compound; space group; case; method; remark; result
amorphous TiO2 surface with an OH density of 4.1 nm⁻²; -; "reaction O-H* + HfCl4 → O-HfCl3* + HCl at a full inhibitor layer of pyridine (bound by pyridine + H* → C5H6N*; 1.4 per nm²), less one molecule per cell,, cell footprint 1.46 nm²"; optB88-vdW//r2SCAN+rVV10; "not checked against measurements; one patch of a glass that a learned potential made"; "energy of the transition state with respect to the separated reactants -0.92 eV; barrier height measured from the adsorbed state 1.37 eV; change in transition-state energy on inhibition, inhibited minus uninhibited, most favourable site on each surface 0.46 eV; ΔE_rxn (separated reactants → adsorbed products) -1.17 eV; overall reaction energy, separated reactants to separated products -0.78 eV"
TiAl; P4/mmm; suspended (001)-oriented film, 1.83 nm in thickness,, indices of the four-atom cell, 9 atomic layers, both faces Al-terminated, 300 K, current along [100]; PBEsol on rescaled r2SCAN geometries; not checked against measurements; "ballistic conductance per unit width at E − EF = -0.2 eV 17.6 G₀/nm; ballistic conductance per unit width at E − EF = -0.1 eV 17.9 G₀/nm; ballistic conductance per unit width at E − EF = +0.1 eV 13.9 G₀/nm; ballistic conductance per unit width at E − EF = +0.2 eV 12.3 G₀/nm"
Sn-substituted Pca2₁ Hf0.5Zr0.5O2, 6.25% of cation sites; -; (001)-oriented film, ε = -2% (biaxial), one Hf15Zr15Sn2O64 special quasirandom structure, monodomain, x1 along the long cell axis, x3 along P referenced to fluorite; r2SCAN+rVV10; not checked against measurements; "stiffness tensor element c11 454 GPa; stiffness tensor element c22 409 GPa; stiffness tensor element c33 419 GPa; stiffness tensor element c23 150 GPa; stiffness tensor element c13 136 GPa; stiffness tensor element c12 199 GPa"
gas-phase reaction [BH2(NH2)]2 → 2 BH2(NH2); -; -; a collision-limit estimate on ωB97M-V//PBE0-D3(BJ); not checked against measurements; upper limit of log10 k∞ (k∞ in s⁻¹) at 200 °C 12.1
Hf0.5Zr0.5O2 with the monoclinic P21/c structure, Sr acceptors on 6.25% of the cation sublattice, O-site vacancies (3.12%) providing charge compensation; -; Hf15Zr15Sr2O62 SQS supercell, one configuration, matched to the polar phase's (111) plane at 0% biaxial strain, own lowest-energy orientation; DFT-LDA; "not checked against measurements; the monoclinic phase is strongly distorted"; "direction-averaged clamped-strain static permittivity 22.5; εzz(0) at fixed strain, z along the film normal, long axis ≈55° and twofold axis ≈55° from z, z within its acute angle 21.1; average ion-clamped dielectric constant ε∞ 5.01; smallest principal value of εr^S (static) 17.4; intermediate principal component of the static permittivity tensor (clamped) 21.9; highest principal static relative permittivity at constant strain 28.1"
one H2O inserted into the amorphous InGaZnO4 network as either an intact molecule or a pair of hydroxyls; -; at a site beside a void where it rests at charge 0 as two hydroxyls, with O bonded to Zn at 2.09 Å, In at 2.16 Å, In at 2.56 Å, and O bonded to In at 2.16 Å, In at 2.18 Å, Fermi level at the conduction band minimum, against water vapour; HSE06 (relaxed in HSE06); "a learned potential made the glass; not checked against measurements, and a related check on crystals missed; without dispersion; one site in one model"; energy required to form the defect in charge state 0 -0.67 eV
Mo; Im-3m; [111] tensile test under a steady hydrostatic tensile preload of 2 GPa, otherwise free to deform, stress and strain zeroed after preloading; r2SCAN meta-GGA; -; "ΔH at tensile strain ε = 1% 1.2 meV per atom; ΔH at tensile strain ε = 2.5% 7.5 meV per atom; ΔH at tensile strain ε = 5% 28.6 meV per atom; ΔH at tensile strain ε = 7.5% 60.6 meV per atom; ΔH at tensile strain ε = 10% 101.0 meV per atom; ΔH at tensile strain ε = 12.5% 147.4 meV per atom"
amorphous In-Zn oxide (In:Zn = 1:3); -; "Zn atom (bonded to 4 O; 3.19 Å from the defect) at an O vacancy (charge +2; the missing O was bonded to 1 In and 3 Zn; nearest metals Zn at 1.7 Å, In at 2.0 Å, Zn at 2.6 Å, Zn at 3.1 Å and Zn at 3.2 Å)"; r2SCAN meta-GGA; "not checked against measurements; a learned potential made the glass; without the cell's charged background, about 0.2 eV higher per unit of positive charge; with the core hole its sign may differ"; "initial-state chemical shift of the Zn 1s binding energy from its mean in the defect-free film -0.17 eV; initial-state ΔBE(Zn 1s) vs. the same atom without the defect -0.28 eV"
Si_Al at the Σ5 (310)[001] STGB in L1₂ Al3Sc; -; 1.06 nm² per solute atom; RPBE; not checked against measurements; change in ideal work of separation per segregant atom, Rice-Wang thermodynamic model, segregant at its most favourable site on either fracture surface (negative if embrittling) -0.24 eV
hydroxylated m-ZrO2(-111) at a bridging OH coverage of 4.5 nm⁻²; -; C atom (bonded to 3 H and C) of intact adsorbed EtOH, adsorbate coverage of 0.75 per nm²; r2SCAN+rVV10; a bond of the surface opens; "carbon–hydrogen bond length 1.09 angstrom; C–C bond length 1.51 angstrom; height h above the top non-H atom of the adsorbate-free slab 2.8 angstrom"
Ti5Si3; P63/mcm; zinc diffusion by exchange with a vacancy, occupying the Ti lattice site, associated with a missing Ti atom; optB86b-vdW on r2SCAN geometries; the same calculation in r2SCAN missed its lab check; diffusion activation energy at constant vacancy concentration 2.21 eV
PH3 adsorbed on bare Al(111); -; coverage 0.91 per nm², intact; rev-vdW-DF2; -; d_min(P_ads-Al_surf) 2.56 angstrom
bare (100) face of TiN; -; "reaction [C4H10N]* + MoCl5 → Cl* + [C4H10N]MoCl4 at a full inhibitor layer of butylamine (bound by BuNH2 → C4H10N* + ½ H2; 5.6 per nm²), surface cell area 1.78 nm², p = 10 Pa"; transition-state theory on rev-vdW-DF2//r2SCAN+rVV10; "not checked against measurements; from a constrained structure, not a true saddle; the adsorbed precursor is ionized, so this holds only at about one per cell; the top may be a constrained point on the way into the layer; with estimated vibrations"; "activation energy for reaction out of the adsorbed state from the Arrhenius equation at 400 °C 1.02 eV; log k (base 10, k in s⁻¹) for the surface reaction from the adsorbed state at 400 °C 4.5"
cubic InP; F-43m; titanium-on-indium substitution, 1E20 defects/cc, defect charge +1, free-carrier scattering off; PBEsol (partly with r2SCAN force constants) + T-matrix and Boltzmann transport; "the same calculation in r2SCAN missed its lab check on dopants that give free carriers; the defect's scattering is probably a little low"; "drop in κ_lat at room temperature 58 %; increase in inverse thermal conductivity at room temperature 27 m K/kW"
pair of neutral I and Ba atoms in vacuum; -; zero of energy at infinitely separated atoms, lowest electronic state obtained; scalar-relativistic MP2; "not checked against measurements; less sure, as one determinant describes the pair poorly"; pair potential V(r) at r = 0.8 Å 818.1 eV
TiSi2; Fddd; suspended (010)-oriented film, 1.85 nm in thickness,, axes a, b, c in order of increasing length, 27 layers of atoms, two Si-terminated surfaces each truncated 0.72 Å above the next Ti layer, T = 300 K, J ∥ [100], using atomic-sphere projection weights; r2SCAN meta-GGA; -; "layer-resolved ballistic conductance fraction (layer 1 from the top, Si plane) 1.7 %; layer-resolved ballistic conductance fraction (layer 2 from the top, Ti plane) 12.1 %; layer-resolved ballistic conductance fraction (layer 3 from the top, Si plane) 1.1 %; layer-resolved ballistic conductance fraction (layer 4 from the top, Si plane) 0.9 %; layer-resolved ballistic conductance fraction (layer 5 from the top, Ti plane) 8.1 %; layer-resolved ballistic conductance fraction (layer 6 from the top, Si plane) 0.9 %"